DFT results

Compound & Space group & System & Theory & Remark & Result \\
\hline
isolated Sn⁰–La⁰ atom pair & - & lowest-energy electronic solution found, vs. two non-interacting atoms & scalar-relativistic MP2 & not checked against measurements & V(r = 1 Å) 311.3 eV; V(r = 1.1 Å) 205.2 eV; V(r = 1.2 Å) 139.2 eV; V(r = 1.3 Å) 96.23 eV; V(r = 1.4 Å) 66.95 eV; V(r = 1.5 Å) 46.38 eV \\
TaC & Fm-3m & H trapped at a vacancy of C, H next to 6 Ta, including the vacancy's formation, H taken from H2 gas, removed C referred to the pure element & RPBE on rescaled r2SCAN geometries & not checked against measurements & solution energy E_sol excluding zero-point energy 0.67 eV; ΔE_sol (with r2SCAN ZPE correction) 0.64 eV \\
the gas-phase dissociative ionization e⁻ + GaH(OH)2 → GaH(OH)⁺ + OH + 2 e⁻ & - & - & ωB97M-V//ωB97X-D3(BJ) & not checked against measurements & thermochemical threshold at 0 K 11.67 eV \\
aqueous-phase conversion of [NbO(OH)₄(H₂O)]⁻ to [NbOF(OH)₃(H₂O)]⁻ by HF with release of H₂O & - & - & r2SCAN-D4/SMD//B3LYP-D4 with 12 explicit outer waters & not checked against measurements, and ωB97M-V/SMD's mean absolute error on binding constants is 1.8 log units & log10 equilibrium constant (25 °C) 3.7 \\
aqueous cleavage of the In-O bond of In(OH)2(H2O)-OGa(OH)2(H2O) (a cluster model of an oxide of In, Ga, Zn or Sn, such as IGZO or ITO) by HCl & - & pathway with the new ligand coordinating to the metal first, 3 additional explicit waters, preformed etchant complex at 1 mol/L & ωB97M-V/C-PCM//B3LYP-D4 & this method missed its lab check; the change with temperature is unreliable; the metal has fewer neighbors than in many solids, so may react far more easily than its film; the metal may hold too few waters; ωB97M-V's barriers on metals are below measured ones; forms with a further bridge, which can be much lower, were left out & base-10 logarithm of the per-bond Eyring rate in s⁻¹ at 80 °C and a pre-associated etchant concentration of 1 mol L⁻¹ 5.9 \\
N on O's site in amorphous In-Zn oxide (In:Zn = 1:1) & - & at an O site originally bonded to Zn at 1.96 Å, In at 2.09 Å, In at 2.14 Å, Zn at 2.22 Å & hybrid DFT (HSE06) & a learned potential made the glass; not checked against measurements, and a related check on crystals missed; one site in one model; includes a lasting rearrangement of the glass & (+/-) charge transition level above the VBM 1.85 eV \\
4H-CSi & P6₃mc & Ag atom occupying a C lattice site, 4H polytype, C(h) site, q = +3, no phonon-carrier scattering, defect concentration 1×10²⁰ cm⁻³, directionally averaged & HSE06 (partly with r2SCAN force constants) + T-matrix and Boltzmann transport & the same calculation in r2SCAN missed its lab check on dopants that give free carriers; the defect's scattering is probably a little low; from a small supercell, whose images affect the defect strongly & LTC at 300 K with the defect modelled solely by changes in interatomic force constants 171 W/mK \\
amorphous HfO2 on amorphous InGa3Zn2O8 & - & model's 2 Hf atoms bonded to five O in the amorphous HfO2 in a stack & PBEsol on HSE06 geometries & atoms' shifts narrowly missed their lab check; one small model of the interface; the frozen core made Hf's shifts 21% too large in test molecules & mean initial-state Hf 4f BE shift vs. the mean line inside the a-HfO₂ -0.12 eV; minimum Hf 4f binding-energy shift in the initial-state approximation, referenced to the mean line inside the amorphous HfO₂ layer -0.16 eV; maximum Hf 4f binding-energy shift in the initial-state approximation, referenced to the mean in the amorphous HfO₂ interior -0.08 eV \\
a vacancy of Se beside a vacancy of Se in the same plane in free-standing monolayer SnSe (puckered) & - & - & hybrid DFT (HSE06) & a charge is only barely stable & preferred charge state when the Fermi level lies at the middle of the band gap 0.00 e; most positive stable charge state 2 e; lower limit of the stable charge-state range -2 e \\
gaseous Zr(SH)2 & - & name: bis(sulfanyl)zirconium & binary-encounter-Bethe (BEB) theory on Hartree-Fock orbitals with an ωB97M-V threshold & not checked against measurements; Hartree-Fock's electronic state may differ from DFT's; a ground state's spin is unsure & electron-impact TICS at 8 eV 0.219 Å²; electron-impact TICS at 10 eV 0.694 Å²; electron-impact TICS at 12 eV 1.95 Å²; electron-impact TICS at 15 eV 4.27 Å²; electron-impact TICS at 20 eV 7.61 Å²; electron-impact TICS at 30 eV 11.2 Å² \\
the aqueous cleavage of the Si-Si bond of SiF-Si under the dimer of a nine-atom cage cut from Si(100) and capped with H (a cluster model of silicon) by HF & - & 3 further explicit waters, etchant at 1 mol/L, an alternative to the lowest path found, associative path & PBE0-D3(BJ)/SMD//B3LYP-D4 & this method missed its lab check; the vibrations don't confirm a saddle & Δ‡G at 25 °C (greatest increase from the reactants or any preceding local minimum) 93.8 kJ/mol \\
AlNi & Pm3̄m & Mo atom occupying an Al lattice site & RPBE & not checked against measurements & defect formation energy relative to the lowest-energy Mo site at the Ni-rich limit where a native defect becomes spontaneous 0.00 eV; defect formation energy relative to the lowest-energy Mo site at the Al-rich limit where a native defect becomes spontaneous 1.22 eV; E_f − E_f,min for Mo sites at mid-range chemical potentials 0.32 eV \\
beta-Si3N4 & P63/m & Fe migration by the interstitial mechanism, path: the lowest for long-range travel along one line, charge +1 & DFT (r2SCAN) & the supercell may bias an open shell's anisotropy; not checked against measurements & migration barrier at a hydrostatic volumetric strain of -1.5% 0.553 eV; migration barrier at a hydrostatic volumetric strain of +1.5% 0.521 eV; activation energy for migration under -2% biaxial strain in the (001) plane 0.630 eV; activation energy for migration under +2% biaxial strain in the (001) plane 0.447 eV; migration energy at -1% strain under uniaxial stress along [100], most favorable orientation 0.524 eV; migration energy at +1% strain under uniaxial stress along [100], most favorable orientation 0.492 eV \\
Al₃Sc & Pm3̄m & Na diffusing by the vacancy mechanism, occupying the Al lattice site, associated with a missing Al atom & PBEsol on r2SCAN geometries & not checked against measurements & solute–vacancy binding energy (positive = attractive) 0.04 eV \\
GaEt3 adsorbed on fluorinated monoclinic HfO2(001), with 7.6 bridging F per nm² & - & adsorbed as the whole molecule, 0.95 per square nanometre & ωB97M-V//r2SCAN+rVV10 & not checked against measurements; one of several forms of this termination; the surface is metastable, as it has a lower form & binding energy to the surface (negative if bound) -1.48 eV \\
In on W's site in free-standing monolayer 2H-WS2 & - & - & dielectric-dependent range-separated hybrid r2SCAN & such values missed their lab check & (+/0) charge transition level above the VBM 0.48 eV; (+/0) charge transition level below the CBM 2.45 eV; ε(+1/0) − E_vac -5.95 eV; (0/-) charge transition level above the VBM 1.64 eV; (0/-) charge transition level below the CBM 1.29 eV; ε(0/-1) − E_vac -4.80 eV \\